PBEsol run on HfGe2 (space group Cmcm), Bi substituting for Ge (6-fold site), 12.5% Bi finished: unit-cell parameter a = 3.886 angstrom, b-axis lattice constant = 14.96 angstrom, cell parameter along the c axis = 3.845 angstrom, mean dopant–neighbour distance over the 6 closest atoms = 2.843 angstrom, relative change in volume per atom = 6.577 %
PBE run on (001)-oriented iron surface (space group Fm-3m), 8.5 Å film (remark: doubtful) finished: surface energy σ = 3.43 J/m^2 [expt.: Fe (Im-3m): mean surface energy 2.17 J/m²]
PBE run on ordered Hf0.5Ti0.5O2 (space group Pmn2_1), chlorine atom occupying an oxygen lattice site (site 1 of 4), 1 in 16 finished: calculated widest band gap in the vicinity of the Fermi level = 3.003 eV, calculated highest occupied to lowest unoccupied eigenvalue gap = 0.531 eV [expt.: Hf0.5Ti0.5O2 (orthorhombic, Pbcn): optical gap 3.42 eV (film, as deposited, indirect allowed transition, XPS Hf:Ti 0.48:0.52, optical absorption)]
rev-vdW-DF2 run on NbTaNa2O6 (space group C2), mercury atom occupying a sodium lattice site (site 2 of 2), 25% Hg finished: calculated widest band gap in the vicinity of the Fermi level = 1.884 eV, calculated highest occupied to lowest unoccupied eigenvalue gap = 0.098 eV
PBEsol run on IrRuO4 (space group P-42_1m), antimony atom occupying an iridium lattice site, 1 in 4 finished: density of states N(E) averaged over approximately EF ± 0.4 eV = 0.460 states/eV per atom
SevenNet-l3i5 (machine-learned potential) run on (110)-oriented chalcopyrite cadmium tin arsenide surface (space group I-42d), 8.6 Å film finished: surface energy σ = 0.40 J/m^2
PBE+D3(BJ) run on zirconium triselenide (space group P2_1/m), neutral selenium-site vacancy (site 2 of 3), 32-atom cell, Zr-rich finished: E_f = -0.68 eV
PBEsol run on molybdenum mononitride (space group P6_3/mmc), sulfur atom occupying a nitrogen lattice site, 1 in 16 finished: density of states N(E) averaged over approximately EF ± 0.4 eV = 0.448 states/eV per atom